Relaxed structures from a DFT study of these cases:
- a regular Si-Si bond with added F near the interface of SiO2 on relaxed Si0.25Ge0.75(001)
- a regular Si-Si bond near the interface of SiO2 on relaxed Si0.25Ge0.75(001)

They can include metastable forms and reference structures, such as a clean host or a free molecule. Learned potentials proposed many of the starting structures, and made any amorphous part.

A periodic cell (FGe70H4O72Si66, charge +1), relaxed in r2SCAN:
213
Lattice="11.2212 0 0 0 11.2212 0 0.0683 0.5976 30.4881" pbc="T T T"
O 10.549 5.565 0.072
O 3.452 0.203 0.298
O 11.094 0.375 0.316
Ge 1.642 7.443 0.404
Ge 6.653 1.194 0.487
Si 4.755 4.779 0.638
Si 6.782 6.126 0.604
F 6.558 7.826 0.69
Si 0.905 1.556 0.802
Si 10.077 10.397 0.786
Si 9.649 4.469 0.859
O 4.962 9.557 0.851
Si 2.713 0.481 1.779
Ge 2.881 5.831 1.789
Ge 5.672 2.961 1.922
Ge 0.116 8.684 1.914
Ge 8.352 0.238 1.997
Si 5.643 8.721 2.048
Ge 11.035 3.077 2.142
Ge 8.335 5.748 2.306
Ge 4.156 1.645 3.317
Ge 1.463 4.443 3.326
Ge 4.242 7.205 3.312
Ge 1.599 10.06 3.271
Ge 9.876 7.321 3.379
Ge 7.104 9.981 3.435
Ge 9.706 1.617 3.528
Ge 7.014 4.216 3.58
Ge 0.051 0.153 4.732
Ge 5.567 0.185 4.748
Si 2.9 8.659 4.741
Si 2.829 3.043 4.756
Ge 0.03 5.829 4.762
Ge 5.587 5.757 4.812
Si 8.497 8.63 4.835
Si 8.437 2.97 4.99
Ge 1.438 1.622 6.127
Ge 1.466 7.258 6.129
Ge 7.002 1.552 6.231
Si 4.173 4.389 6.185
Si 9.867 4.413 6.194
Ge 7.068 7.2 6.153
Si 4.23 9.997 6.159
Si 9.875 10.005 6.173
Ge 2.843 0.182 7.548
Ge 5.636 8.623 7.547
Ge 8.472 0.148 7.582
Ge 0.032 3.01 7.565
Ge 5.587 3.005 7.584
Ge 2.818 5.803 7.566
Ge 8.468 5.789 7.581
Ge 0.033 8.625 7.576
Ge 4.208 1.596 9.02
Ge 9.851 1.598 8.994
Ge 1.442 4.382 9.006
Ge 7.06 4.367 9.001
Ge 4.229 7.218 8.979
Ge 9.839 7.217 9.013
Ge 1.461 9.998 9.011
Ge 7.062 9.976 9.003
Si 2.847 3.015 10.402
Si 8.477 2.988 10.386
Ge 5.616 5.779 10.387
Ge 11.223 5.758 10.41
Si 2.865 8.606 10.396
Si 8.441 8.607 10.398
Ge 0.03 11.399 10.422
Ge 5.646 11.397 10.411
Si 9.815 9.978 11.744
Ge 1.472 1.63 11.804
Ge 7.094 1.617 11.796
Si 9.829 4.342 11.783
Si 4.221 4.383 11.771
Ge 1.463 7.173 11.763
Ge 7.038 7.201 11.777
Si 4.248 9.977 11.762
Ge 8.429 5.736 13.146
Ge 11.19 8.559 13.091
Ge 0.03 3.022 13.224
Ge 5.665 3.07 13.166
Ge 2.836 5.728 13.211
Ge 5.596 8.586 13.195
Ge 2.917 11.404 13.155
Ge 8.494 11.379 13.191
Ge 1.403 9.973 14.419
Ge 4.353 1.618 14.585
Ge 9.855 1.613 14.642
Ge 9.847 7.095 14.55
Ge 4.156 7.194 14.642
Ge 7.097 9.928 14.583
Ge 1.461 4.351 14.735
Ge 7.011 4.473 14.689
Si 8.521 8.53 15.929
Si 2.678 8.607 15.913
Si 8.442 3.034 15.991
Ge 0.097 11.357 15.959
Ge 5.772 11.374 15.999
Si 2.898 2.88 16.055
Ge 11.25 5.824 16.135
Ge 5.581 5.927 16.154
Ge 3.786 10.376 17.033
Si 2.056 0.865 17.136
Si 10.324 9.514 17.101
Si 0.85 7.842 17.245
Si 7.238 1.553 17.338
Si 4.288 4.298 17.395
Si 7.084 7.391 17.441
Ge 9.918 4.216 17.499
H 10.945 3.169 17.958
O 8.457 0.904 18.266
O 7.763 6.28 18.408
Si 5.575 2.662 18.548
O 3.33 5.079 18.521
O 6.522 8.561 18.462
H 3.995 10.013 18.499
O 9.904 9.928 18.642
O 1.883 0.804 18.795
O 1.046 7.715 18.891
O 4.387 1.612 18.986
Si 8.907 5.509 19.252
Si 9.038 11.087 19.367
Si 2.951 1.587 19.734
O 0.922 5.231 19.659
Si 2.407 4.625 19.777
O 9.974 6.617 19.792
O 2.295 3.042 19.863
O 6.273 3.164 19.921
Si 0.358 6.719 19.969
Si 6.686 9.174 19.957
O 7.729 10.403 20.039
O 10.015 0.611 20.445
O 8.185 4.829 20.545
O 5.239 9.695 20.498
Si 6.736 4.256 20.998
O 5.609 5.416 21.029
O 7.192 8.025 21.001
O 3.213 0.993 21.198
O 3.008 5.115 21.184
O 4.005 7.5 21.257
O 0.728 7.192 21.464
Si 4.258 5.969 21.703
Si 4.449 8.98 21.729
Si 10.591 11.451 21.922
O 10.076 9.936 22.137
O 3.146 9.805 22.186
O 0.977 11.437 22.197
O 6.832 3.483 22.403
Si 2.587 11.32 22.379
Si 6.973 7.994 22.61
O 5.564 8.77 22.919
O 9.923 1.224 23.001
Si 0.555 6.912 23.041
O 6.939 6.47 23.138
O 11.064 5.486 23.313
O 4.274 5.829 23.317
O 8.177 8.681 23.398
Si 9.705 9.14 23.481
O 10.791 7.991 23.709
O 3.15 0.587 23.82
O 1.972 6.988 23.803
Si 6.589 3.04 23.931
O 5.215 2.22 24.14
O 7.746 1.995 24.348
Si 9.357 1.955 24.319
O 9.876 3.461 24.295
Si 3.241 6.271 24.483
Si 10.183 4.996 24.575
Si 7.227 5.92 24.638
O 6.622 4.42 24.806
O 8.83 5.85 24.805
O 9.755 10.088 24.754
Si 4.099 1.333 24.901
O 2.808 4.952 25.299
O 3.959 7.316 25.486
O 9.858 1.244 25.69
O 3.152 2.368 25.701
O 6.58 6.987 25.691
O 11.051 5.134 25.93
Si 10.271 10.935 25.984
O 4.76 11.543 26.012
O 0.662 10.821 26.15
Si 3.223 3.826 26.365
Si 5.24 7.539 26.447
O 5.24 9.099 26.914
O 4.685 4.121 26.991
O 9.595 10.319 27.327
Si 4.519 10.519 27.26
O 2.917 10.357 27.434
Si 10.778 5.024 27.504
O 2.235 3.843 27.625
Si 1.456 11.008 27.55
O 9.245 5.458 27.835
O 5.116 6.621 27.786
O 1.44 1.35 27.922
O 10.982 3.502 28.055
Si 5.281 5.05 28.156
O 0.564 6.069 28.239
O 6.825 4.563 28.299
Si 1.222 2.867 28.391
Si 10.283 9.748 28.669
O 0.625 10.207 28.694
O 5.042 11.056 28.737
O 10.3 8.142 28.823
Si 8.126 5.236 28.959
Si 0.143 7.068 29.444
O 4.533 4.857 29.587
O 7.582 6.636 29.632
H 7.392 2.304 29.71
O 9.475 10.382 29.917
O 1.505 2.955 29.974
O 8.752 4.365 30.196
Si 4.981 11.452 30.326
H 2.733 9.037 30.352

A periodic cell (FGe70H4O72Si66, charge +1), relaxed in r2SCAN:
213
Lattice="11.2212 0 0 0 11.2212 0 0.0683 0.5976 30.4881" pbc="T T T"
O 10.389 5.636 0.051
O 11.157 0.424 0.357
F 5.502 5.804 0.417
Ge 1.567 7.4 0.398
Ge 6.621 1.079 0.505
Si 4.411 4.598 0.595
O 3.605 10.894 0.608
O 5.5 9.071 0.653
Si 0.985 1.59 0.843
Si 10.111 10.458 0.799
Si 9.404 4.694 0.929
Ge 5.605 2.924 1.836
Ge 2.729 5.791 1.842
Si 2.756 0.357 1.88
Ge 0.081 8.698 1.913
Ge 8.344 0.219 2.025
Ge 10.936 3.169 2.102
Ge 7.977 6.318 2.095
Si 5.928 8.371 2.104
Ge 4.15 1.654 3.334
Ge 4.176 7.202 3.294
Ge 1.527 10.059 3.321
Ge 6.958 4.401 3.35
Ge 1.35 4.45 3.379
Ge 9.806 7.362 3.377
Ge 9.67 1.664 3.502
Ge 7.077 9.965 3.468
Ge 11.218 0.191 4.746
Si 2.862 8.664 4.745
Ge 5.551 0.2 4.757
Si 2.785 3.049 4.752
Si 8.36 3.102 4.849
Ge 5.512 5.771 4.785
Ge 11.169 5.866 4.779
Si 8.494 8.682 4.885
Ge 1.405 1.636 6.133
Ge 7.025 7.214 6.13
Ge 1.416 7.287 6.129
Ge 6.974 1.645 6.161
Si 4.133 4.396 6.178
Si 9.789 4.446 6.174
Si 4.196 10.014 6.154
Si 9.845 10.058 6.211
Ge 11.199 3.038 7.542
Ge 5.602 8.638 7.539
Ge 2.809 0.195 7.554
Ge 8.431 0.233 7.558
Ge 5.548 3.025 7.579
Ge 2.778 5.825 7.553
Ge 8.411 5.812 7.583
Ge 11.226 8.66 7.593
Ge 4.18 1.61 9.016
Ge 9.82 1.631 8.999
Ge 1.401 4.401 8.99
Ge 7.018 4.384 9.005
Ge 4.194 7.236 8.974
Ge 9.801 7.238 9.006
Ge 1.437 10.016 9.027
Ge 7.03 10.021 8.973
Si 2.811 3.031 10.392
Si 8.443 3.01 10.392
Ge 5.579 5.797 10.388
Ge 11.189 5.777 10.405
Si 2.84 8.619 10.405
Si 8.407 8.641 10.38
Ge 5.616 11.411 10.411
Ge 11.221 11.421 10.423
Si 9.787 9.993 11.741
Ge 1.446 1.645 11.804
Ge 7.067 1.627 11.799
Si 4.188 4.394 11.769
Si 9.802 4.358 11.784
Ge 1.435 7.182 11.765
Ge 7.009 7.224 11.765
Si 4.225 9.989 11.767
Ge 8.401 5.753 13.139
Ge 11.163 8.571 13.091
Ge 11.225 3.034 13.225
Ge 5.635 3.079 13.166
Ge 2.81 5.736 13.215
Ge 5.572 8.595 13.199
Ge 2.891 11.413 13.156
Ge 8.468 11.386 13.194
Ge 1.384 9.976 14.423
Ge 9.824 7.098 14.549
Ge 4.331 1.621 14.588
Ge 9.838 1.613 14.642
Ge 4.139 7.196 14.648
Ge 7.077 9.928 14.588
Ge 1.441 4.351 14.738
Ge 6.99 4.48 14.688
Si 8.499 8.522 15.933
Si 2.659 8.606 15.917
Si 8.423 3.032 15.988
Ge 0.08 11.357 15.966
Ge 5.753 11.375 16.002
Si 2.876 2.877 16.062
Ge 11.23 5.822 16.133
Ge 5.564 5.928 16.165
Ge 3.772 10.371 17.041
Si 2.04 0.861 17.15
Si 10.311 9.499 17.092
Si 7.231 1.544 17.341
Si 0.836 7.83 17.253
Si 4.277 4.286 17.397
Ge 9.91 4.204 17.492
Si 7.08 7.376 17.464
H 10.942 3.157 17.941
O 8.45 0.886 18.264
O 7.755 6.25 18.418
O 3.328 5.061 18.534
O 6.541 8.539 18.506
H 3.989 10.002 18.506
Si 5.564 2.647 18.55
O 9.885 9.894 18.634
O 1.873 0.797 18.811
O 1.028 7.696 18.9
O 4.378 1.594 18.989
Si 8.903 5.479 19.256
Si 9.043 11.068 19.359
Si 2.949 1.57 19.749
O 0.927 5.214 19.682
Si 2.412 4.609 19.795
O 9.966 6.587 19.802
O 2.3 3.026 19.893
O 6.248 3.153 19.928
Si 0.349 6.698 19.982
Si 6.713 9.16 19.997
O 7.745 10.398 20.064
O 10.056 0.579 20.414
O 8.193 4.784 20.549
O 5.267 9.682 20.537
Si 6.74 4.227 21.009
O 5.642 5.412 21.056
O 7.228 8.023 21.055
O 3.219 0.968 21.211
O 3.029 5.102 21.195
O 4.027 7.484 21.267
O 0.707 7.167 21.483
Si 4.279 5.954 21.713
Si 4.47 8.957 21.756
Si 10.613 11.412 21.894
O 10.082 9.903 22.118
O 3.161 9.776 22.201
O 0.993 11.397 22.211
O 6.821 3.442 22.408
Si 2.605 11.29 22.394
Si 6.998 7.988 22.663
O 9.924 1.194 22.948
O 5.573 8.74 22.957
Si 0.57 6.917 23.068
O 6.985 6.464 23.2
O 4.294 5.813 23.327
O 11.129 5.485 23.409
O 8.187 8.705 23.46
Si 9.724 9.149 23.491
O 10.797 7.989 23.732
O 3.181 0.544 23.837
O 2.008 7.033 23.788
Si 6.606 2.993 23.939
O 9.752 3.48 24.106
Si 9.349 1.945 24.244
O 5.221 2.203 24.181
O 7.739 1.904 24.324
Si 3.244 6.263 24.473
Si 10.181 4.934 24.59
Si 7.271 5.881 24.688
O 9.838 10.138 24.733
O 6.699 4.365 24.821
Si 4.107 1.305 24.93
O 8.879 5.857 24.878
O 2.739 4.938 25.243
O 3.97 7.269 25.505
O 9.936 1.316 25.625
O 3.127 2.347 25.684
O 6.587 6.894 25.771
Si 10.345 11.01 25.949
O 11.009 4.814 25.973
O 0.732 10.901 26.143
O 4.766 11.537 26.07
Si 3.169 3.821 26.313
Si 5.24 7.484 26.479
O 4.623 4.164 26.933
O 5.303 9.057 26.893
O 9.657 10.406 27.294
Si 4.56 10.454 27.283
O 2.958 10.243 27.407
Si 10.692 4.774 27.544
Si 1.545 10.981 27.542
O 2.187 3.844 27.582
O 9.098 4.965 27.77
O 5.034 6.616 27.842
O 1.641 1.297 27.996
O 11.035 3.331 28.219
Si 5.096 5.036 28.198
O 0.318 5.998 28.215
Si 1.332 2.804 28.451
O 6.597 4.509 28.502
Si 10.324 9.83 28.641
O 0.683 10.181 28.663
O 10.236 8.213 28.825
O 5.052 10.918 28.791
Si 8.005 5.127 28.926
O 7.761 6.726 29.143
Si 11.269 7.058 29.408
O 4.189 4.786 29.528
H 7.336 2.157 29.698
O 9.549 10.521 29.873
O 1.704 2.913 30.018
Si 7.801 8.006 30.102
O 8.523 4.492 30.332
H 2.705 8.932 30.327
Si 5.128 11.111 30.426

A periodic cell (FGe70H4O72Si66, charge +1), relaxed in r2SCAN:
213
Lattice="11.2212 0 0 0 11.2212 0 0.0683 0.5976 30.4881" pbc="T T T"
O 10.664 5.523 0.066
H 2.696 8.508 0.127
O 11.113 0.344 0.333
O 5.363 9.273 0.422
O 3.585 11.116 0.441
Ge 6.689 1.133 0.509
Si 5.116 4.576 0.51
Ge 1.569 7.563 0.522
Si 6.735 6.371 0.607
Si 0.97 1.491 0.795
Si 9.655 4.486 0.812
F 3.538 5.017 0.82
Si 10.053 10.41 0.815
Si 5.867 8.33 1.659
Si 2.748 0.369 1.802
Ge 8.322 0.169 2.048
Ge 5.72 2.846 1.99
Ge 0.017 8.723 2.023
Ge 10.996 3.008 2.083
Ge 8.325 5.743 2.247
Ge 2.468 6.119 2.23
Ge 4.122 1.594 3.341
Ge 4.316 7.279 3.311
Ge 7.006 9.792 3.312
Ge 1.569 10.057 3.339
Ge 1.291 4.356 3.442
Ge 9.808 7.271 3.428
Ge 9.681 1.585 3.531
Ge 7.033 4.209 3.569
Ge 5.552 11.298 4.692
Ge 0.017 0.15 4.771
Si 2.796 3.007 4.782
Ge 5.564 5.722 4.798
Si 2.891 8.642 4.768
Si 8.432 8.608 4.834
Ge 11.151 5.807 4.859
Si 8.418 2.944 4.997
Ge 1.448 7.231 6.142
Ge 6.969 1.487 6.186
Ge 1.407 1.6 6.165
Si 4.151 4.364 6.183
Ge 7.031 7.167 6.162
Si 4.207 9.981 6.185
Si 9.828 9.977 6.173
Si 9.8 4.373 6.262
Ge 2.82 0.162 7.57
Ge 5.563 2.954 7.559
Ge 11.225 2.988 7.601
Ge 2.799 5.777 7.574
Ge 8.41 5.767 7.618
Ge 5.607 8.594 7.559
Ge 11.221 8.603 7.574
Ge 8.44 11.348 7.582
Ge 4.185 1.58 9.028
Ge 9.815 1.57 9.008
Ge 7.01 4.326 9.008
Ge 1.42 4.366 9.022
Ge 4.199 7.196 8.992
Ge 9.81 7.198 9.019
Ge 1.426 9.975 9.017
Ge 7.034 9.955 9.007
Si 2.827 2.999 10.411
Si 8.445 2.966 10.394
Ge 11.197 5.744 10.417
Ge 5.581 5.752 10.395
Si 2.834 8.587 10.402
Si 8.416 8.592 10.403
Ge 5.622 11.378 10.415
Ge 11.223 11.377 10.43
Ge 1.447 1.613 11.805
Ge 7.066 1.597 11.803
Si 9.8 4.327 11.784
Si 4.191 4.366 11.785
Ge 1.434 7.158 11.77
Ge 7.012 7.181 11.774
Si 4.221 9.962 11.763
Si 9.787 9.961 11.753
Ge 8.406 5.726 13.148
Ge 11.165 8.545 13.096
Ge 11.227 3.01 13.221
Ge 5.642 3.055 13.171
Ge 2.809 5.717 13.216
Ge 5.573 8.572 13.192
Ge 2.894 11.39 13.156
Ge 8.469 11.366 13.195
Ge 1.379 9.961 14.419
Ge 4.33 1.605 14.587
Ge 9.832 1.601 14.638
Ge 9.822 7.086 14.555
Ge 4.132 7.186 14.639
Ge 7.073 9.916 14.584
Ge 1.434 4.34 14.733
Ge 6.987 4.463 14.689
Si 8.503 8.527 15.932
Si 2.657 8.598 15.911
Si 2.874 2.873 16.049
Si 8.424 3.025 15.984
Ge 0.074 11.348 15.954
Ge 5.751 11.363 16.003
Ge 11.23 5.816 16.133
Ge 5.559 5.924 16.149
Ge 3.763 10.367 17.032
Si 2.033 0.859 17.125
Si 10.306 9.513 17.111
Si 0.831 7.835 17.244
Si 7.222 1.548 17.335
Si 4.266 4.296 17.384
Si 7.063 7.389 17.433
Ge 9.902 4.206 17.488
H 10.927 3.161 17.955
O 8.439 0.908 18.27
O 7.745 6.275 18.393
Si 5.555 2.663 18.531
O 3.311 5.072 18.515
O 6.503 8.559 18.456
H 3.963 10.006 18.5
O 9.899 9.942 18.653
O 1.857 0.802 18.783
O 1.038 7.703 18.887
O 4.365 1.607 18.953
Si 8.893 5.505 19.23
Si 9.022 11.097 19.376
Si 2.936 1.579 19.713
O 0.907 5.22 19.66
Si 2.393 4.616 19.774
O 9.96 6.613 19.77
O 2.283 3.033 19.86
O 6.236 3.168 19.91
Si 0.343 6.709 19.961
Si 6.672 9.172 19.951
O 7.713 10.402 20.037
O 9.982 0.635 20.46
O 8.174 4.821 20.519
O 5.226 9.69 20.494
Si 6.726 4.255 20.981
O 5.605 5.42 21.032
O 7.183 8.02 20.99
O 3.218 0.971 21.166
O 3.001 5.104 21.179
O 3.983 7.495 21.244
O 0.703 7.182 21.458
Si 4.245 5.967 21.697
Si 4.434 8.971 21.722
Si 10.582 11.484 21.932
O 3.134 9.798 22.185
O 10.056 9.976 22.157
O 0.972 11.446 22.165
O 6.855 3.477 22.377
Si 2.579 11.318 22.352
Si 6.967 7.989 22.598
O 5.55 8.749 22.909
O 9.964 1.274 23.029
Si 0.525 6.908 23.034
O 6.968 6.466 23.132
O 11.014 5.492 23.313
O 4.263 5.835 23.31
O 8.16 8.696 23.385
Si 9.686 9.154 23.484
O 10.777 8.005 23.696
O 3.136 0.611 23.784
O 1.942 6.959 23.795
Si 6.604 3.046 23.905
O 5.228 2.223 24.088
O 7.767 2.017 24.341
Si 9.377 1.976 24.359
O 9.915 3.475 24.424
Si 3.232 6.285 24.476
Si 10.193 5.029 24.625
Si 7.228 5.927 24.64
Si 4.107 1.344 24.85
O 6.627 4.425 24.774
O 9.721 10.078 24.774
O 8.826 5.86 24.866
O 2.852 4.979 25.341
O 3.935 7.379 25.437
O 9.839 1.228 25.721
O 3.18 2.382 25.67
O 6.546 6.995 25.673
O 11.12 5.253 25.935
O 4.774 11.532 25.929
Si 10.257 10.918 25.998
O 0.65 10.803 26.135
Si 3.315 3.825 26.358
Si 5.205 7.56 26.419
O 4.823 4.078 26.891
O 5.227 9.11 26.91
Si 4.526 10.553 27.207
O 9.605 10.3 27.35
O 2.922 10.408 27.401
Si 10.921 5.173 27.524
Si 1.456 11.043 27.52
O 2.397 3.834 27.675
O 5.04 6.598 27.728
O 1.405 1.397 27.842
O 9.443 5.714 27.908
O 7.059 4.822 27.991
Si 5.461 5.051 27.995
O 11.103 3.647 28.073
O 0.754 6.185 28.254
Si 1.298 2.903 28.382
O 5.061 11.17 28.635
Si 10.316 9.768 28.694
O 0.651 10.258 28.696
Si 8.206 5.491 28.904
O 10.37 8.168 28.878
O 4.962 4.646 29.484
Si 0.224 7.106 29.484
O 7.584 6.844 29.61
H 7.432 2.36 29.785
O 9.488 10.386 29.935
O 1.586 2.88 29.969
O 8.707 4.513 30.125
Si 5.101 11.329 30.265

A periodic cell (FGe70H4O72Si66, charge +1), relaxed in HSE06:
213
Lattice="11.2212 0 0 0 11.2212 0 0.0683 0.5976 30.4881" pbc="T T T"
O 10.609 5.562 0.079
O 11.153 0.314 0.352
O 5.387 9.3 0.442
O 3.613 11.13 0.444
Ge 6.706 1.147 0.456
Ge 1.654 7.436 0.452
F 5.667 5.727 0.638
Si 4.396 4.478 0.723
Si 1.003 1.466 0.799
Si 7.158 6.716 0.782
Si 10.104 10.37 0.821
Si 9.716 4.484 0.896
Si 2.784 0.363 1.813
Si 5.934 8.492 1.754
Ge 5.669 2.845 1.921
Ge 2.783 5.814 1.901
Ge 8.37 0.206 2.015
Ge 0.126 8.659 1.961
Ge 11.096 3.012 2.107
Ge 8.486 5.73 2.404
Ge 4.323 7.25 3.227
Ge 1.601 10.036 3.315
Ge 4.166 1.578 3.36
Ge 1.422 4.398 3.395
Ge 7.081 9.891 3.368
Ge 9.72 1.609 3.51
Ge 6.983 4.226 3.535
Ge 9.944 7.319 3.49
Ge 0.049 0.148 4.744
Ge 5.597 0.106 4.732
Si 2.942 8.622 4.717
Si 2.841 3.012 4.773
Ge 0.05 5.799 4.848
Ge 5.573 5.771 4.776
Si 8.496 8.635 4.844
Si 8.424 2.966 4.948
Ge 1.444 1.599 6.141
Ge 1.521 7.239 6.143
Ge 7.075 7.18 6.144
Ge 7.013 1.52 6.198
Si 4.192 4.377 6.172
Si 9.841 4.387 6.207
Si 4.239 9.964 6.159
Si 9.877 9.999 6.181
Ge 2.853 0.154 7.546
Ge 5.643 8.598 7.546
Ge 0.026 2.989 7.566
Ge 5.602 2.98 7.56
Ge 2.85 5.781 7.579
Ge 8.459 5.773 7.588
Ge 0.051 8.608 7.563
Ge 8.481 11.366 7.583
Ge 4.213 1.585 9.007
Ge 9.853 1.586 9.005
Ge 7.055 4.346 9
Ge 1.444 4.368 8.999
Ge 4.243 7.203 8.993
Ge 9.845 7.207 9.002
Ge 1.465 9.983 9.012
Ge 7.065 9.966 8.995
Si 2.848 3 10.394
Si 8.478 2.979 10.387
Ge 11.225 5.748 10.402
Ge 5.622 5.762 10.394
Si 2.868 8.592 10.397
Si 8.446 8.598 10.389
Ge 0.035 11.384 10.423
Ge 5.647 11.385 10.401
Si 9.814 9.966 11.739
Ge 1.473 1.619 11.803
Ge 7.091 1.605 11.789
Si 9.828 4.337 11.777
Si 4.216 4.371 11.766
Ge 1.46 7.162 11.759
Ge 7.043 7.193 11.774
Si 4.248 9.969 11.755
Ge 8.433 5.729 13.144
Ge 11.186 8.548 13.087
Ge 11.247 3.018 13.216
Ge 5.662 3.059 13.156
Ge 2.833 5.719 13.203
Ge 5.594 8.58 13.19
Ge 2.917 11.391 13.151
Ge 8.492 11.369 13.18
Ge 1.399 9.961 14.414
Ge 4.348 1.611 14.575
Ge 9.846 1.606 14.63
Ge 9.841 7.094 14.554
Ge 4.144 7.192 14.636
Ge 7.093 9.926 14.578
Ge 1.452 4.351 14.726
Ge 7.006 4.464 14.679
Si 8.512 8.53 15.93
Si 2.664 8.6 15.917
Ge 0.092 11.351 15.939
Si 2.889 2.876 16.033
Si 8.435 3.022 15.983
Ge 5.763 11.374 15.991
Ge 11.244 5.822 16.133
Ge 5.574 5.92 16.137
Ge 3.775 10.378 17.022
Si 2.049 0.868 17.111
Si 10.317 9.519 17.096
Si 7.217 1.559 17.337
Si 0.833 7.84 17.256
Si 4.269 4.295 17.37
Si 7.072 7.38 17.43
Ge 9.923 4.198 17.482
H 10.947 3.15 17.944
O 8.41 0.907 18.286
O 7.769 6.258 18.364
Si 5.543 2.668 18.533
O 3.307 5.08 18.486
O 6.503 8.522 18.474
H 3.981 10.019 18.491
O 9.895 9.955 18.628
O 1.86 0.822 18.766
O 1.014 7.711 18.904
O 4.362 1.607 18.954
Si 8.897 5.488 19.222
Si 9.008 11.084 19.368
O 0.912 5.23 19.649
Si 2.93 1.594 19.705
O 2.291 3.053 19.842
Si 2.399 4.633 19.751
O 9.952 6.594 19.78
O 6.201 3.183 19.917
Si 0.33 6.705 19.972
Si 6.662 9.15 19.96
O 7.716 10.365 20.03
O 9.967 0.612 20.457
O 8.158 4.81 20.502
O 5.218 9.689 20.485
Si 6.714 4.257 20.984
O 7.148 8.014 21.027
O 3.01 5.129 21.147
O 5.606 5.429 21.071
O 3.184 1.001 21.168
O 3.99 7.516 21.281
O 0.667 7.153 21.483
Si 4.238 5.981 21.709
Si 4.427 9.003 21.73
Si 10.561 11.468 21.927
O 3.129 9.836 22.183
O 10.05 9.96 22.168
O 0.948 11.453 22.166
O 6.865 3.482 22.379
Si 2.554 11.346 22.355
Si 6.928 8.014 22.633
O 5.535 8.817 22.925
O 9.918 1.244 23.015
Si 0.49 6.905 23.064
O 6.866 6.51 23.207
O 4.209 5.831 23.318
O 10.984 5.499 23.374
O 8.143 8.695 23.398
Si 9.664 9.155 23.497
O 10.749 8.007 23.718
O 3.086 0.646 23.795
O 1.907 6.972 23.821
Si 6.576 3.03 23.892
O 5.201 2.205 24.037
O 7.718 1.985 24.343
Si 9.328 1.954 24.333
O 9.826 3.464 24.333
Si 3.194 6.288 24.489
Si 10.108 4.997 24.63
Si 7.148 5.909 24.682
Si 4.093 1.358 24.843
O 6.563 4.397 24.784
O 9.681 10.08 24.786
O 8.749 5.839 24.862
O 2.813 4.982 25.345
O 3.905 7.365 25.461
O 9.82 1.237 25.701
O 3.231 2.413 25.704
O 6.486 6.919 25.781
O 4.762 11.541 25.914
O 10.955 5.122 25.996
Si 10.231 10.929 25.995
O 0.622 10.793 26.12
Si 3.252 3.855 26.395
Si 5.15 7.563 26.466
O 5.214 9.13 26.881
O 4.693 4.191 27.063
Si 4.511 10.565 27.19
O 9.587 10.329 27.358
O 2.909 10.421 27.374
Si 1.433 11.024 27.5
O 2.227 3.831 27.622
Si 10.732 5.057 27.577
O 1.353 1.371 27.832
O 4.918 6.715 27.84
O 9.219 5.533 27.951
O 10.974 3.553 28.161
Si 5.171 5.17 28.243
O 0.576 6.093 28.239
Si 1.21 2.865 28.388
O 6.735 4.883 28.52
O 5.047 11.16 28.626
Si 10.308 9.758 28.681
O 0.647 10.224 28.672
O 10.346 8.157 28.836
Si 8.103 5.486 29.106
Si 0.184 7.085 29.455
O 4.337 4.864 29.615
H 7.447 2.358 29.722
O 7.74 6.969 29.755
O 9.508 10.365 29.944
O 1.594 2.844 29.954
O 8.66 4.531 30.306
Si 5.112 11.336 30.25
H 2.791 9.008 30.453
